{"formula": "loss of one H atom from adsorbed 2,4-pentanedionate to give CH₃C(O)CC(CH₃)O(a) and H(a) on Mo(110)", "case": "acac: acetylacetonate", "xc": "harmonic transition-state theory on optB88-vdW//rev-vdW-DF2", "remark": "the same calculation in rev-vdW-DF2 missed its lab check on barriers", "log10 kf(200 °C) in s⁻¹": 8.1, "log10 kf(300 °C) in s⁻¹": 9.0, "log10 kf(400 °C) in s⁻¹": 9.6, "log10 of the reverse rate constant in s⁻¹ at 300 °C, per site at unit coverages": 3.3}